DFT results

Crystal & Case & Method & Remark & Result \\
\hline
amorphous In-Zn-O with In:Zn = 1:1 & O atom (bonded to 3 In and 1 Zn at 1.95 to 2.31 Å), quenched, defect-free, sample ID 3 & LAK on r2SCAN geometries & such values missed their lab check; a learned potential made the glass & C_Q (e²qQ/h) of ¹⁷O 1.83 MHz \\
amorphous InGaZnO$_4$ quenched at 270 K/ps & O atom (bonded to 1 In, 1 Ga and 1 Zn; 3.76 Å from the defect) at an O vacancy (charge +2; the missing O was bonded to 1 In and 2 Zn; nearest metals Zn at 2.6 Å, Zn at 2.7 Å, In at 3.1 Å, Zn at 3.5 Å and Ga at 3.6 Å) & HSE06 on r2SCAN geometries & such values missed their lab check; a learned potential made the glass; includes a lasting rearrangement of the glass & C_Q (e²qQ/h) of ¹⁷O 4.06 MHz \\
amorphous In-Zn-O with In:Zn = 1:3 & O atom (bonded to 1 In and 4 Zn at 2.04 to 2.45 Å), quenched, defect-free, sample ID 2 & r2SCAN with semicore states & such values missed their lab check; a learned potential made the glass & C_Q (e²qQ/h) of ¹⁷O -3.01 MHz \\
amorphous Ga-Zn-O with Ga:Zn = 1:2 & O atom (bonded to 1 Ga and 3 Zn; 2.89 Å from the defect) at interstitial H (charge -1; as H on metal; nearest metals Zn at 1.7 Å, Zn at 1.7 Å, Zn at 2.8 Å, Ga at 2.8 Å and Zn at 3.1 Å) & r2SCAN meta-GGA & such values missed their lab check; a learned potential made the glass; usually not the lowest form at this charge & C_Q (e²qQ/h) of ¹⁷O 3.42 MHz; η (EFG) 0.61 \\
amorphous In-Ga-Zn oxide (In:Ga:Zn = 4:1:1) & O atom (bonded to 2 In, 1 Ga and 1 Zn; 3.87 Å from the defect) at interstitial H (charge -1; as H on metal; nearest metals In at 1.7 Å, In at 2.1 Å, In at 3.1 Å, Ga at 3.2 Å and Ga at 3.4 Å) & r2SCAN meta-GGA & such values missed their lab check; a learned potential made the glass; usually not the lowest form at this charge & C_Q (e²qQ/h) of ¹⁷O 2.28 MHz; η (EFG) 0.67 \\
amorphous In-Ga-Zn oxide (In:Ga:Zn = 3:2:1) & O atom (bonded to 2 Ga and 1 Zn; 2.47 Å from the defect) at interstitial H (charge -1; as H on metal; nearest metals Ga at 1.8 Å, In at 2.0 Å, Zn at 2.4 Å, In at 2.5 Å and Ga at 2.8 Å) & HSE06 on r2SCAN geometries & such values missed their lab check; a learned potential made the glass; usually not the lowest form at this charge; includes a lasting rearrangement of the glass; the sign means little, as η is near 1 & C_Q (e²qQ/h) of ¹⁷O -3.88 MHz \\
amorphous In-Zn-O with In:Zn = 5:1 & O atom (neighbours In at 2.03 Å (which has 5 O), In at 2.03 Å (3 O), In at 2.12 Å (5 O); 2.92 Å from the defect) at an O vacancy holding one H (charge +1; as H on metal; the missing O was bonded to 1 In and 2 Zn; nearest metals In at 1.8 Å, Zn at 2.1 Å, Zn at 2.7 Å, In at 3.6 Å and In at 3.6 Å) & LAK on r2SCAN geometries & such values missed their lab check; a learned potential made the glass & C_Q (e²qQ/h) of ¹⁷O 5.19 MHz; η (EFG) 0.31 \\
amorphous 4:2:3 indium-gallium-zinc oxide & O atom (bonded to 2 In and 2 Zn at 1.89 to 2.16 Å), quenched, defect-free, sample ID 4 & HSE06 on r2SCAN geometries & such values missed their lab check; a learned potential made the glass & C_Q (e²qQ/h) of ¹⁷O -2.45 MHz \\
amorphous In-Ga-O with In:Ga = 1:2 & O atom (bonded to 2 In and 1 Ga; to 2 In and 2 Ga without the defect; 2.25 Å from the defect) at an O vacancy (charge 0; the missing O was bonded to 1 In and 2 Ga; nearest metals Ga at 1.6 Å, Ga at 1.8 Å, In at 2.2 Å, Ga at 3.2 Å and Ga at 3.5 Å) & HSE06 on r2SCAN geometries & such values missed their lab check; a learned potential made the glass & C_Q (e²qQ/h) of ¹⁷O -5.10 MHz \\
amorphous 1:3:2 indium-gallium-zinc oxide & O atom (bonded to 2 Ga and 1 Zn at 1.81 to 2.07 Å), quenched, defect-free, sample ID 2 & r2SCAN meta-GGA & such values missed their lab check; a learned potential made the glass & C_Q (e²qQ/h) of ¹⁷O 4.64 MHz; η (EFG) 0.73 \\
amorphous 2:1:1 indium-gallium-zinc oxide & O atom (bonded to 3 In and 1 Zn; 3.24 Å from the defect) at interstitial H (charge +1; as a hydroxyl; nearest metals Zn at 2.6 Å, In at 2.6 Å, In at 2.6 Å, Zn at 3.0 Å and Ga at 3.0 Å) & LAK on r2SCAN geometries & such values missed their lab check; a learned potential made the glass & C_Q (e²qQ/h) of ¹⁷O -1.90 MHz \\
amorphous 1:4:1 indium-gallium-zinc oxide & O atom (neighbours Ga at 1.86 Å (which has 4 O), Ga at 1.88 Å (4 O), Zn at 1.99 Å (3 O); 2.93 Å from the defect) at an O vacancy holding one H (charge +1; as H on metal; the missing O was bonded to 1 In and 2 Ga; nearest metals Zn at 2.0 Å, In at 2.3 Å, Ga at 2.7 Å, Ga at 3.1 Å and Ga at 3.4 Å) & LAK on r2SCAN geometries & such values missed their lab check; a learned potential made the glass; includes a lasting rearrangement of the glass & C_Q (e²qQ/h) of ¹⁷O 4.26 MHz; η (EFG) 0.32 \\
amorphous 5:1:6 indium-gallium-zinc oxide & O atom (bonded to 1 In and 3 Zn at 1.93 to 2.08 Å), quenched, defect-free, sample ID 2 & r2SCAN meta-GGA & such values missed their lab check; a learned potential made the glass & C_Q (e²qQ/h) of ¹⁷O 2.59 MHz; η (EFG) 0.77 \\
amorphous In-Ga oxide (In:Ga = 2:1) & O atom (bonded to 3 In; 3.02 Å from the defect) at interstitial H (charge -1; as H on metal; nearest metals In at 1.9 Å, Ga at 2.4 Å, In at 2.6 Å, Ga at 2.9 Å and In at 3.0 Å) & r2SCAN meta-GGA & such values missed their lab check; a learned potential made the glass; usually not the lowest form at this charge & C_Q (e²qQ/h) of ¹⁷O -2.36 MHz; η (EFG) 0.56 \\
amorphous 3:1:2 indium-gallium-zinc oxide & O atom (bonded to 1 Ga and 2 Zn; to 2 Ga and 2 Zn without the defect; 3.69 Å from the defect) at interstitial H (charge +1; as a hydroxyl; nearest metals In at 2.5 Å, Zn at 2.5 Å, Zn at 2.5 Å, Ga at 2.7 Å and Ga at 3.0 Å) & LAK on r2SCAN geometries & such values missed their lab check; a learned potential made the glass & C_Q (e²qQ/h) of ¹⁷O -3.32 MHz \\
amorphous 1:2:1 indium-gallium-zinc oxide & O atom (bonded to 2 Ga and 1 Zn; 2.83 Å from the defect) at an O vacancy (charge +2; the missing O was bonded to 3 Ga; nearest metals Ga at 2.0 Å, Ga at 2.1 Å, Ga at 2.2 Å, Zn at 2.7 Å and Zn at 3.1 Å) & LAK on r2SCAN geometries & such values missed their lab check; a learned potential made the glass & C_Q (e²qQ/h) of ¹⁷O 4.04 MHz \\